Relaxed structures from a DFT study of these cases:
- interstitial C in Ta2N (P-31m)
- a neutral N vacancy in Ta2N (P-31m); the lowest of the inequivalent N sites
- C trapped at a vacancy of N in Ta2N (P-31m); the lowest of the inequivalent N sites
- a neutral Ta vacancy in Ta2N (P-31m)
- C trapped at a vacancy of Ta in Ta2N (P-31m)
- C migration by the interstitial mechanism in Ta2N (P-31m); at rest C takes a site of N and pushes that atom out

They can include metastable forms, forms that only their symmetry keeps from distorting, and reference structures, such as a clean host or a free molecule. Many lattices were held, and may come from another functional. Learned potentials proposed many of the starting structures, and made any amorphous part.

A supercell (1 C, 36 N and 72 Ta atoms), relaxed in r2SCAN:
109
Lattice="-5.2978 9.176 4.9367 5.2978 9.176 -4.9367 -10.5956 0 -4.9367" pbc="T T T"
Ta -6.186 7.649 -8.651
Ta -3.511 9.159 -8.684
Ta -6.176 10.702 -8.619
Ta -7.069 6.121 -6.157
Ta -4.412 7.657 -6.168
Ta -1.748 9.161 -6.167
Ta -4.392 10.701 -6.239
Ta -7.078 12.217 -6.239
Ta -7.085 9.17 -6.148
N -5.297 12.234 -5.058
N -5.303 9.207 -4.959
N -2.673 13.742 -4.958
N -7.916 13.753 -4.958
C -10.595 3.058 -4.936
N -7.957 4.582 -4.936
N -10.595 9.188 -4.936
N -0.01 9.169 -4.936
Ta -6.171 1.503 -3.713
Ta -3.547 3.043 -3.723
Ta -8.828 3.063 -3.681
Ta -11.482 4.586 -3.681
Ta -6.179 4.581 -3.714
Ta -8.824 6.143 -3.747
Ta -3.521 6.113 -3.703
Ta 1.761 6.138 -3.724
Ta -11.459 7.667 -3.713
Ta -6.178 7.664 -3.723
Ta -0.887 7.669 -3.704
Ta -8.818 9.193 -3.72
Ta -3.524 9.173 -3.75
Ta 1.739 9.181 -3.713
Ta -11.456 10.697 -3.704
Ta -6.175 10.719 -3.723
Ta -0.903 10.706 -3.72
Ta -8.835 12.23 -3.749
Ta -3.546 12.232 -3.723
Ta 1.741 12.226 -3.747
Ta -11.486 13.757 -3.703
Ta -6.171 13.752 -3.723
Ta -0.899 13.757 -3.723
Ta -8.816 15.282 -3.723
Ta -3.533 15.3 -3.75
Ta -6.171 16.804 -3.72
Ta -0.875 4.609 -3.633
N -7.913 1.502 -2.481
N -2.682 1.503 -2.454
N -5.297 3.055 -2.467
N -5.297 6.125 -2.467
N -10.589 6.159 -2.48
N -0.006 6.159 -2.454
N -13.241 7.648 -2.467
N 2.646 7.648 -2.467
N -7.934 7.657 -2.473
N -2.661 7.657 -2.461
N -13.204 10.689 -2.454
N -7.926 10.716 -2.467
N -2.667 10.716 -2.467
N 2.61 10.689 -2.481
N -10.58 12.24 -2.461
N -5.297 12.234 -2.467
N -0.015 12.239 -2.473
N -10.588 15.289 -2.467
N -5.298 15.271 -2.467
N -0.006 15.289 -2.468
N -7.943 16.807 -2.474
N -2.652 16.806 -2.461
Ta -1.766 3.063 -1.253
Ta -9.72 4.609 -1.301
Ta 0.888 4.586 -1.254
Ta -4.423 1.503 -1.221
Ta -7.047 3.043 -1.211
Ta -4.415 4.581 -1.22
Ta -12.355 6.139 -1.211
Ta -7.074 6.113 -1.231
Ta -1.77 6.143 -1.188
Ta -9.708 7.669 -1.23
Ta -4.417 7.663 -1.212
Ta 0.865 7.667 -1.222
Ta -12.333 9.181 -1.221
Ta -7.07 9.173 -1.185
Ta -1.777 9.193 -1.215
Ta -9.691 10.706 -1.215
Ta -4.419 10.718 -1.211
Ta 0.862 10.697 -1.231
Ta -12.336 12.225 -1.188
Ta -7.049 12.232 -1.211
Ta -1.76 12.229 -1.185
Ta -9.696 13.757 -1.212
Ta -4.424 13.753 -1.211
Ta 0.892 13.757 -1.231
Ta -7.062 15.3 -1.185
Ta -1.779 15.282 -1.212
Ta -4.423 16.804 -1.215
N 0 0.012 0.001
N -2.637 4.581 0.001
N -10.584 9.169 0.001
N -5.291 9.207 0.024
N -7.922 13.743 0.024
N -2.679 13.753 0.024
N -5.297 12.234 0.124
Ta -3.526 6.121 1.223
Ta -6.182 7.657 1.233
Ta -8.847 9.161 1.233
Ta -3.51 9.169 1.213
Ta -6.203 10.701 1.304
Ta -3.516 12.216 1.304
Ta -4.409 7.649 3.716
Ta -7.083 9.158 3.749
Ta -4.418 10.701 3.684

A supercell (1 C, 36 N and 72 Ta atoms), relaxed in r2SCAN:
109
Lattice="-5.2978 9.176 4.9367 5.2978 9.176 -4.9367 -10.5956 0 -4.9367" pbc="T T T"
Ta -6.179 7.641 -8.661
Ta -3.526 9.157 -8.674
Ta -6.202 10.697 -8.703
Ta -7.06 6.121 -6.161
Ta -4.413 7.659 -6.158
Ta -7.078 9.181 -6.151
Ta -1.769 9.175 -6.154
Ta -4.426 10.724 -6.203
Ta -7.049 12.237 -6.21
N -7.938 4.591 -4.95
N -2.657 4.591 -4.922
C -5.299 9.214 -4.936
N 0.001 9.176 -4.934
N -5.298 12.242 -4.936
N -7.905 13.743 -4.934
N -2.691 13.742 -4.939
Ta -8.812 3.046 -3.762
Ta -11.479 4.611 -3.769
Ta -6.18 1.526 -3.718
Ta -3.537 3.059 -3.706
Ta -6.178 4.587 -3.727
Ta -0.885 4.586 -3.713
Ta -8.819 6.13 -3.742
Ta -3.536 6.121 -3.712
Ta 1.77 6.119 -3.707
Ta -11.479 7.65 -3.718
Ta -0.879 7.648 -3.721
Ta -6.183 7.659 -3.715
Ta -8.827 9.175 -3.718
Ta -3.518 9.181 -3.722
Ta 1.762 9.177 -3.714
Ta -11.478 10.698 -3.721
Ta -6.17 10.724 -3.669
Ta -0.886 10.715 -3.72
Ta -8.829 12.218 -3.728
Ta -3.547 12.237 -3.663
Ta 1.745 12.241 -3.74
Ta -11.468 13.762 -3.714
Ta -6.167 13.756 -3.662
Ta -0.901 13.759 -3.718
Ta -8.813 15.28 -3.714
Ta -3.544 15.303 -3.728
Ta -6.184 16.817 -3.72
N -10.602 3.066 -2.593
N -7.944 1.517 -2.483
N -5.308 3.056 -2.465
N -10.587 6.122 -2.485
N -5.308 6.117 -2.465
N 0 6.12 -2.468
N -13.241 7.638 -2.466
N -7.953 7.645 -2.466
N -2.65 7.648 -2.467
N 2.65 7.648 -2.468
N -13.242 10.7 -2.468
N -7.949 10.693 -2.452
N -2.638 10.72 -2.451
N 2.637 10.72 -2.485
N -10.585 12.232 -2.471
N -0.001 12.238 -2.468
N -10.585 15.293 -2.47
N -5.307 15.298 -2.451
N 0 15.28 -2.468
N -7.941 16.821 -2.47
N -2.653 16.814 -2.47
N -5.292 12.242 -2.343
Ta -9.727 4.58 -1.274
Ta -4.415 1.522 -1.215
Ta -7.064 3.042 -1.208
Ta -1.769 3.058 -1.223
Ta -4.426 4.585 -1.222
Ta 0.884 4.586 -1.223
Ta -12.35 6.127 -1.208
Ta -7.081 6.104 -1.223
Ta -1.771 6.12 -1.229
Ta -9.71 7.641 -1.216
Ta -4.417 7.641 -1.212
Ta 0.878 7.648 -1.214
Ta -12.357 9.176 -1.215
Ta -7.071 9.157 -1.198
Ta -1.763 9.177 -1.221
Ta -9.714 10.702 -1.218
Ta -4.394 10.697 -1.169
Ta 0.885 10.714 -1.215
Ta -12.357 12.234 -1.23
Ta -7.081 12.222 -1.174
Ta -1.746 12.241 -1.196
Ta -9.715 13.763 -1.209
Ta -4.414 13.788 -1.166
Ta 0.901 13.759 -1.219
Ta -7.074 15.307 -1.194
Ta -1.761 15.293 -1.21
Ta -4.414 16.826 -1.218
N -2.661 4.593 -0.016
N -10.596 9.174 0.001
N -5.299 9.163 0.013
N -0.001 9.177 -0.002
N -2.637 13.769 0.017
Ta -3.537 6.118 1.211
Ta -6.186 7.638 1.222
Ta -8.835 9.176 1.216
Ta -3.532 9.168 1.229
Ta -6.182 10.701 1.223
Ta -3.53 12.233 1.224
N -7.95 10.7 2.469
N -5.298 12.231 2.469
Ta -4.41 7.637 3.716
Ta -7.064 9.168 3.709
Ta -4.414 10.701 3.715
N -5.297 9.163 4.925

A supercell (1 C, 36 N and 72 Ta atoms), relaxed in r2SCAN:
109
Lattice="-5.2978 9.176 4.9367 5.2978 9.176 -4.9367 -10.5956 0 -4.9367" pbc="T T T"
Ta -6.176 7.643 -8.662
Ta -3.524 9.157 -8.678
Ta -6.199 10.693 -8.704
N -5.282 6.124 -7.404
N -2.65 7.647 -7.406
N -7.939 7.657 -7.402
Ta -7.056 6.126 -6.16
Ta -4.415 7.665 -6.157
Ta -1.774 9.178 -6.152
Ta -4.42 10.721 -6.213
Ta -7.046 12.232 -6.212
Ta -7.074 9.183 -6.143
N -7.935 4.595 -4.952
N -5.297 12.234 -4.954
N -2.659 4.597 -4.917
N -10.593 9.176 -4.936
N -5.294 9.222 -4.939
N 0 9.177 -4.936
N -7.908 13.74 -4.939
N -2.688 13.744 -4.94
Ta -8.808 3.048 -3.768
Ta -11.479 4.611 -3.768
Ta -6.179 1.529 -3.718
Ta -3.538 3.063 -3.704
Ta -6.178 4.594 -3.725
Ta -0.885 4.589 -3.711
Ta -8.816 6.133 -3.741
Ta -3.537 6.129 -3.713
Ta 1.774 6.122 -3.704
Ta -11.478 7.648 -3.718
Ta -0.877 7.648 -3.723
Ta -6.177 7.667 -3.717
Ta -8.827 9.173 -3.716
Ta -3.521 9.183 -3.729
Ta 1.766 9.175 -3.718
Ta -11.479 10.701 -3.723
Ta -6.188 10.737 -3.666
Ta -0.88 10.709 -3.716
Ta -8.829 12.223 -3.729
Ta -3.555 12.212 -3.665
Ta 1.747 12.239 -3.742
Ta -11.465 13.764 -3.712
Ta -6.148 13.755 -3.665
Ta -0.901 13.757 -3.717
Ta -8.813 15.281 -3.717
Ta -3.542 15.299 -3.729
Ta -6.184 16.822 -3.716
N -10.595 3.059 -2.597
N -7.948 1.519 -2.485
N -2.653 1.527 -2.466
N -5.309 3.059 -2.465
N 0.001 3.059 -2.466
N -10.584 6.121 -2.484
N -5.309 6.127 -2.467
N 0.002 6.123 -2.466
N -13.238 7.636 -2.465
N -7.945 7.645 -2.469
N -2.652 7.656 -2.471
N -13.239 10.702 -2.467
N 2.642 10.713 -2.485
N -10.585 12.234 -2.471
N 0.003 12.237 -2.469
N -0.001 15.278 -2.468
N -2.654 16.814 -2.471
N -7.949 10.693 -2.45
N -2.635 10.709 -2.45
N -5.306 15.302 -2.45
C -5.297 12.235 -2.338
Ta -9.722 4.575 -1.276
Ta -4.418 1.526 -1.214
Ta -7.063 3.046 -1.207
Ta -1.768 3.059 -1.222
Ta -4.424 4.59 -1.224
Ta 0.885 4.591 -1.222
Ta -12.349 6.124 -1.207
Ta -7.078 6.107 -1.221
Ta -1.769 6.123 -1.228
Ta -9.708 7.638 -1.216
Ta -4.414 7.644 -1.209
Ta 0.883 7.652 -1.214
Ta -12.355 9.175 -1.214
Ta -7.066 9.152 -1.195
Ta -1.754 9.172 -1.223
Ta -9.721 10.698 -1.224
Ta -4.375 10.71 -1.157
Ta 0.89 10.713 -1.216
Ta -12.355 12.236 -1.228
Ta -7.078 12.198 -1.158
Ta -1.742 12.244 -1.195
Ta -9.714 13.766 -1.209
Ta -4.438 13.796 -1.157
Ta 0.901 13.756 -1.221
Ta -7.082 15.309 -1.195
Ta -1.762 15.295 -1.209
Ta -4.416 16.834 -1.224
N -2.659 4.594 -0.015
N -10.595 9.175 0.001
N -5.299 9.162 0.019
N -2.635 13.77 0.019
Ta -3.536 6.116 1.211
Ta -6.186 7.636 1.224
Ta -8.832 9.18 1.214
Ta -3.531 9.168 1.233
Ta -6.179 10.703 1.225
Ta -3.528 12.237 1.225
Ta -4.41 7.637 3.713
Ta -7.065 9.17 3.709
Ta -4.412 10.703 3.715
N -5.296 9.164 4.922

A supercell (1 C, 36 N and 72 Ta atoms), relaxed in r2SCAN:
109
Lattice="-5.2978 9.176 4.9367 5.2978 9.176 -4.9367 -10.5956 0 -4.9367" pbc="T T T"
Ta -6.179 7.645 -8.664
Ta -3.526 9.159 -8.678
Ta -6.202 10.696 -8.707
N -5.284 6.126 -7.405
N -2.651 7.646 -7.405
N -7.941 7.658 -7.401
Ta -7.058 6.125 -6.161
Ta -4.414 7.66 -6.152
Ta -1.772 9.177 -6.155
Ta -4.439 10.717 -6.213
Ta -7.042 12.251 -6.213
Ta -7.077 9.183 -6.146
N -7.936 4.595 -4.954
N -2.66 4.595 -4.918
N -10.594 9.178 -4.936
N -5.298 9.215 -4.936
N -0.002 9.177 -4.936
C -5.298 12.235 -4.937
N -7.913 13.745 -4.936
N -2.683 13.745 -4.937
Ta -8.812 3.045 -3.771
Ta -11.477 4.611 -3.769
Ta -6.179 1.528 -3.717
Ta -3.539 3.062 -3.704
Ta -6.18 4.592 -3.727
Ta -0.885 4.59 -3.712
Ta -8.818 6.131 -3.741
Ta -3.538 6.125 -3.712
Ta 1.772 6.123 -3.704
Ta -11.478 7.65 -3.718
Ta -6.182 7.66 -3.72
Ta -0.88 7.65 -3.723
Ta -8.824 9.177 -3.718
Ta -3.519 9.184 -3.726
Ta 1.763 9.175 -3.718
Ta -11.478 10.701 -3.723
Ta -6.157 10.716 -3.66
Ta -0.886 10.711 -3.718
Ta -8.83 12.22 -3.726
Ta 1.748 12.239 -3.741
Ta -3.554 12.251 -3.66
Ta -6.183 13.738 -3.659
Ta -11.469 13.766 -3.712
Ta -0.894 13.758 -3.721
Ta -8.818 15.288 -3.72
Ta -3.545 15.302 -3.727
Ta -6.184 16.818 -3.717
N -10.596 3.059 -2.613
N -7.947 1.52 -2.485
N -2.654 1.527 -2.468
N -5.31 3.059 -2.464
N 0 3.059 -2.468
N -10.588 6.123 -2.485
N -5.312 6.126 -2.468
N 0 6.124 -2.468
N -13.238 7.637 -2.464
N -7.945 7.646 -2.468
N -2.655 7.658 -2.472
N -13.239 10.703 -2.468
N -7.947 10.696 -2.451
N -2.64 10.711 -2.451
N 2.64 10.71 -2.485
N -10.584 12.235 -2.472
N 0 12.238 -2.468
N -5.306 15.299 -2.451
N 0 15.278 -2.468
N -2.655 16.813 -2.472
N -5.298 12.236 -2.323
Ta -9.71 4.562 -1.276
Ta -4.416 1.525 -1.213
Ta -7.064 3.044 -1.21
Ta -1.769 3.06 -1.224
Ta -4.424 4.59 -1.224
Ta 0.885 4.591 -1.224
Ta -12.349 6.126 -1.209
Ta -7.075 6.112 -1.216
Ta -1.772 6.123 -1.231
Ta -9.71 7.642 -1.218
Ta -4.417 7.644 -1.209
Ta 0.88 7.651 -1.213
Ta -12.357 9.178 -1.213
Ta -7.07 9.159 -1.195
Ta -1.763 9.176 -1.218
Ta -9.715 10.704 -1.218
Ta -4.394 10.696 -1.166
Ta 0.886 10.711 -1.218
Ta -12.354 12.238 -1.231
Ta -7.083 12.222 -1.165
Ta -1.748 12.239 -1.195
Ta -9.714 13.768 -1.209
Ta -4.418 13.787 -1.165
Ta 0.894 13.757 -1.216
Ta -7.077 15.308 -1.194
Ta -1.763 15.293 -1.209
Ta -4.416 16.826 -1.219
N -2.661 4.595 -0.017
N -10.596 9.175 0.001
N -5.298 9.163 0.018
N -2.637 13.771 0.018
Ta -3.535 6.117 1.21
Ta -6.184 7.639 1.225
Ta -8.834 9.178 1.214
Ta -3.53 9.169 1.232
Ta -6.181 10.703 1.225
Ta -3.529 12.236 1.225
Ta -4.412 7.638 3.713
Ta -7.065 9.169 3.705
Ta -4.414 10.703 3.713
N -5.298 9.163 4.919

A supercell (1 C, 36 N and 72 Ta atoms), relaxed in r2SCAN:
109
Lattice="-5.2978 9.176 4.9367 5.2978 9.176 -4.9367 -10.5956 0 -4.9367" pbc="T T T"
Ta -6.183 7.64 -8.657
Ta -3.533 9.177 -8.657
Ta -6.176 10.7 -8.657
N -7.937 7.639 -7.388
N -2.644 10.696 -7.403
N -5.297 12.229 -7.405
Ta -4.411 7.639 -6.154
Ta -7.059 9.174 -6.157
Ta -4.419 10.702 -6.151
Ta -7.067 12.232 -6.166
Ta -7.043 6.11 -6.133
Ta -1.781 9.172 -6.143
N -7.959 13.761 -4.954
N -7.935 4.583 -4.92
N -2.608 4.616 -4.936
N -0.005 6.126 -4.934
N 0.002 9.129 -4.936
N -10.595 9.187 -4.92
N -5.295 9.173 -4.938
Ta -6.159 13.752 -3.772
Ta -3.509 15.309 -3.77
Ta -6.199 16.842 -3.765
Ta -6.177 1.536 -3.727
Ta -8.823 3.055 -3.706
Ta -3.516 3.073 -3.718
Ta -11.479 4.587 -3.713
Ta -6.17 4.591 -3.713
Ta -0.871 4.602 -3.666
Ta -8.828 6.117 -3.714
Ta -3.531 6.134 -3.727
Ta 1.749 6.124 -3.666
Ta -11.48 7.649 -3.713
Ta -0.877 7.631 -3.663
Ta -6.179 7.652 -3.721
Ta -8.836 9.179 -3.7
Ta -3.523 9.174 -3.72
Ta 1.781 9.168 -3.728
Ta -11.488 10.715 -3.714
Ta -6.195 10.715 -3.722
Ta -0.872 10.683 -3.714
Ta -8.837 12.237 -3.729
Ta -3.518 12.203 -3.742
Ta 1.763 12.224 -3.714
Ta -11.495 13.772 -3.716
Ta -0.879 13.76 -3.728
Ta -8.848 15.29 -3.74
N -5.294 15.302 -2.591
N -2.649 1.532 -2.469
N -5.283 3.053 -2.469
N -0.01 3.058 -2.454
N -10.595 6.117 -2.468
N -5.286 6.12 -2.471
N -7.942 7.648 -2.468
N -2.644 7.657 -2.451
N -7.946 10.713 -2.465
N -2.638 10.703 -2.468
N 2.646 10.696 -2.47
C -5.29 12.231 -2.487
N -0.008 12.227 -2.469
N -10.597 12.251 -2.469
N -10.594 15.292 -2.468
N -0.011 15.294 -2.467
N -7.955 16.818 -2.485
N 0.003 6.117 -2.345
Ta -4.429 13.784 -1.273
Ta -7.05 15.301 -1.272
Ta -4.418 16.812 -1.273
Ta -4.417 1.513 -1.219
Ta -1.779 3.046 -1.198
Ta -7.056 3.052 -1.224
Ta -9.709 4.585 -1.222
Ta -4.415 4.587 -1.21
Ta 0.884 4.567 -1.169
Ta -12.365 6.117 -1.223
Ta -7.056 6.117 -1.231
Ta -1.783 6.13 -1.168
Ta -9.713 7.646 -1.222
Ta -4.414 7.65 -1.219
Ta 0.906 7.656 -1.167
Ta -12.364 9.182 -1.23
Ta -7.057 9.173 -1.213
Ta -1.762 9.192 -1.198
Ta -9.714 10.711 -1.228
Ta -4.393 10.721 -1.214
Ta 0.887 10.709 -1.207
Ta -12.357 12.233 -1.209
Ta -7.046 12.211 -1.205
Ta -1.773 12.247 -1.217
Ta -9.694 13.771 -1.219
Ta 0.874 13.765 -1.225
Ta -1.764 15.31 -1.21
N -0.001 0.001 0
N -7.934 4.583 -0.018
N -2.657 4.581 0.016
N -10.595 9.19 -0.016
N -5.298 9.176 0.002
N -2.684 13.79 0.002
Ta -3.538 6.114 1.23
Ta -6.179 7.649 1.219
Ta -8.822 9.2 1.194
Ta -3.538 9.175 1.216
Ta -6.182 10.712 1.216
Ta -3.544 12.231 1.207
N -2.654 7.65 2.468
N -7.949 7.661 2.452
N -2.656 10.716 2.466
Ta -4.418 7.654 3.72
Ta -7.072 9.179 3.72
Ta -4.417 10.704 3.717

A supercell (1 C, 36 N and 72 Ta atoms), relaxed in r2SCAN:
109
Lattice="-5.2978 9.176 4.9367 5.2978 9.176 -4.9367 -10.5956 0 -4.9367" pbc="T T T"
Ta -6.185 7.639 -8.657
Ta -3.532 9.164 -8.658
Ta -6.194 10.698 -8.685
N -7.943 7.643 -7.404
N -2.65 7.647 -7.398
Ta -7.057 6.122 -6.154
Ta -4.409 7.653 -6.153
Ta -4.437 10.722 -6.177
Ta -7.041 12.246 -6.177
Ta -7.069 9.179 -6.141
Ta -1.765 9.19 -6.149
N -7.933 4.596 -4.937
N -5.291 9.202 -4.93
N 0.009 9.183 -4.937
N -7.929 13.746 -4.93
N -2.675 13.758 -4.93
C -5.299 12.235 -4.833
Ta -6.182 1.528 -3.711
Ta -8.818 3.051 -3.749
Ta -3.531 3.052 -3.735
Ta -11.48 4.603 -3.748
Ta -6.172 4.59 -3.72
Ta -0.87 4.574 -3.694
Ta -8.82 6.124 -3.721
Ta -3.521 6.113 -3.716
Ta 1.758 6.12 -3.735
Ta -11.478 7.647 -3.711
Ta -0.875 7.638 -3.728
Ta -6.183 7.653 -3.718
Ta -8.85 9.165 -3.709
Ta -3.508 9.161 -3.74
Ta 1.765 9.178 -3.712
Ta -11.491 10.703 -3.728
Ta -0.864 10.694 -3.709
Ta -8.856 12.222 -3.739
Ta 1.754 12.241 -3.721
Ta -11.49 13.757 -3.716
Ta -0.888 13.76 -3.718
Ta -8.825 15.292 -3.717
Ta -3.532 15.323 -3.739
Ta -6.181 16.846 -3.708
Ta -6.183 10.694 -3.648
Ta -3.523 12.24 -3.647
Ta -6.191 13.771 -3.647
N -10.596 3.059 -2.576
N -7.955 1.528 -2.472
N -5.298 3.065 -2.467
N -10.591 6.113 -2.472
N -5.299 6.128 -2.468
N -0.01 6.112 -2.465
N -7.947 7.646 -2.462
N -2.649 7.647 -2.475
N -13.246 10.716 -2.465
N -7.992 10.682 -2.468
N -2.607 10.68 -2.468
N 2.649 10.713 -2.473
N -10.597 12.235 -2.475
N 0 12.236 -2.462
N -10.588 15.29 -2.468
N -5.297 15.344 -2.467
N -0.009 15.288 -2.468
N -0.001 3.059 -2.377
Ta -4.391 10.707 -1.283
Ta -7.076 12.213 -1.283
Ta -4.43 13.785 -1.283
Ta -4.409 1.532 -1.222
Ta -7.064 3.054 -1.204
Ta -1.78 3.055 -1.19
Ta -9.717 4.562 -1.24
Ta -4.423 4.592 -1.217
Ta 0.885 4.602 -1.19
Ta -12.357 6.121 -1.203
Ta -7.073 6.12 -1.217
Ta -1.78 6.127 -1.216
Ta -9.726 7.642 -1.212
Ta 0.881 7.641 -1.222
Ta -4.419 7.664 -1.223
Ta -12.367 9.181 -1.221
Ta -7.088 9.164 -1.193
Ta -1.748 9.163 -1.225
Ta -9.734 10.696 -1.225
Ta 0.893 10.698 -1.213
Ta -12.348 12.242 -1.216
Ta -1.744 12.221 -1.194
Ta -9.697 13.759 -1.223
Ta 0.885 13.756 -1.216
Ta -7.063 15.32 -1.193
Ta -1.779 15.283 -1.223
Ta -4.413 16.846 -1.225
N -5.299 12.235 -0.099
N -2.663 4.597 0
N -10.606 9.182 0.001
N -5.307 9.212 -0.004
N 0 9.165 0
N -2.676 13.74 -0.004
N -7.912 13.754 -0.003
N -0.001 18.337 -0.001
Ta -3.538 6.125 1.217
Ta -6.183 7.66 1.221
Ta -8.827 9.188 1.209
Ta -3.527 9.181 1.201
Ta -6.176 10.725 1.242
Ta -3.551 12.23 1.243
N -7.947 7.648 2.462
N -2.655 7.645 2.47
N -7.937 10.701 2.472
Ta -4.415 7.639 3.72
Ta -7.065 9.161 3.72
Ta -4.405 10.697 3.747

A supercell (1 C, 36 N and 72 Ta atoms), relaxed in r2SCAN:
109
Lattice="-5.2978 9.176 4.9367 5.2978 9.176 -4.9367 -10.5956 0 -4.9367" pbc="T T T"
Ta -6.189 7.653 -8.661
Ta -3.549 9.189 -8.648
Ta -6.178 10.708 -8.648
N -7.947 7.636 -7.401
N -2.691 7.673 -7.405
N -2.65 10.706 -7.398
Ta -7.05 6.107 -6.152
Ta -4.433 7.654 -6.162
Ta -7.064 9.171 -6.16
Ta -1.788 9.191 -6.131
Ta -4.425 10.71 -6.146
Ta -7.057 12.234 -6.137
N -7.933 4.579 -4.936
N -0.007 9.141 -4.942
N -5.306 9.168 -4.938
N -7.928 13.789 -4.936
N -2.681 13.777 -4.933
N -5.293 15.3 -4.838
Ta -6.177 1.515 -3.713
Ta -8.816 3.052 -3.718
Ta -3.52 3.061 -3.718
Ta -11.48 4.574 -3.747
Ta -6.171 4.587 -3.719
Ta -0.869 4.601 -3.697
Ta -8.816 6.122 -3.746
Ta -3.529 6.125 -3.734
Ta 1.747 6.124 -3.697
Ta -6.184 7.648 -3.712
Ta -0.876 7.628 -3.695
Ta -11.491 7.653 -3.747
Ta -8.837 9.186 -3.717
Ta -3.529 9.162 -3.728
Ta 1.773 9.171 -3.736
Ta -11.486 10.713 -3.721
Ta -6.2 10.697 -3.716
Ta -0.879 10.691 -3.714
Ta -8.826 12.243 -3.716
Ta -3.537 12.194 -3.74
Ta 1.761 12.226 -3.721
Ta -11.486 13.774 -3.714
Ta -6.173 13.754 -3.657
Ta -0.897 13.768 -3.715
Ta -8.854 15.308 -3.741
Ta -3.518 15.315 -3.654
Ta -6.204 16.824 -3.652
N -10.596 6.116 -2.559
N -5.297 3.049 -2.468
N -10.587 3.065 -2.47
N -0.008 3.066 -2.466
N -5.297 6.113 -2.468
N -7.956 7.651 -2.471
N -2.638 7.651 -2.465
N -13.24 10.707 -2.467
N -7.954 10.701 -2.462
N -2.641 10.701 -2.474
N 2.646 10.707 -2.468
N -10.59 12.238 -2.467
C -5.297 12.187 -2.468
N -0.005 12.239 -2.469
N -10.595 15.293 -2.472
N 0.001 15.294 -2.464
N 0.002 6.116 -2.377
Ta -4.421 13.754 -1.279
Ta -7.077 15.315 -1.282
Ta -4.391 16.824 -1.284
Ta -4.417 1.515 -1.223
Ta -7.074 3.062 -1.218
Ta -1.779 3.052 -1.218
Ta -9.725 4.601 -1.239
Ta -4.423 4.587 -1.217
Ta 0.885 4.574 -1.189
Ta -12.342 6.124 -1.239
Ta -7.064 6.125 -1.202
Ta -1.778 6.122 -1.19
Ta -9.718 7.627 -1.241
Ta -4.41 7.648 -1.224
Ta 0.896 7.653 -1.189
Ta -12.367 9.171 -1.199
Ta -7.065 9.163 -1.207
Ta -1.757 9.185 -1.22
Ta -9.715 10.691 -1.222
Ta -4.394 10.697 -1.22
Ta 0.891 10.713 -1.215
Ta -12.355 12.226 -1.215
Ta -7.058 12.195 -1.196
Ta -1.768 12.243 -1.22
Ta -9.697 13.768 -1.221
Ta 0.891 13.774 -1.222
Ta -1.74 15.308 -1.195
N -5.301 15.3 -0.098
N 0.001 0.012 0.001
N -2.661 4.579 0
N -10.588 9.141 0.006
N -5.288 9.169 0.002
N 0.001 9.19 0.001
N -7.913 13.776 -0.003
N -2.666 13.789 0
Ta -3.544 6.107 1.216
Ta -6.162 7.654 1.226
Ta -8.806 9.191 1.195
Ta -3.53 9.171 1.224
Ta -6.169 10.711 1.21
Ta -3.537 12.235 1.202
N -2.648 7.636 2.465
N -7.903 7.673 2.469
N -7.945 10.706 2.462
Ta -4.405 7.653 3.725
Ta -7.045 9.189 3.712
Ta -4.417 10.709 3.713
